a-SiO₂ slab with 4.1 surface OH per nm², reaction Ru(chd)(CO)3 → Ru(chd)(CO)2* + CO (Ru(chd)(CO)3 = tricarbonyl(1,3-cyclohexadiene)ruthenium) at a full inhibitor layer of acetic acid (bound by AcOH + OH* → C2H3O2* + H2O; 3.4 per nm²), less one molecule per cell,, A = 1.45 nm², P = 10 Pa by transition-state theory on rev-vdW-DF2//r²SCAN+rVV10 (remark: not checked against measurements; one patch of a glass that a learned potential made; the slab has a lower form; with estimated vibrations) -> Ea(from adsorbed state, 250 °C) in the Arrhenius rate law 1.59 eV, log k (base 10, k in s⁻¹) for the surface reaction from the adsorbed state at 250 °C -1.1, log10(k_−1/s⁻¹) for the reverse step at 250 °C 11.5, Arrhenius desorption energy E_des of the gaseous product, T = 250 °C 0.11 eV, log10 of the desorption rate constant of the gaseous product in s⁻¹ at 250 °C 12.4, base-10 logarithm of the reactive sticking coefficient, 250 °C -14.8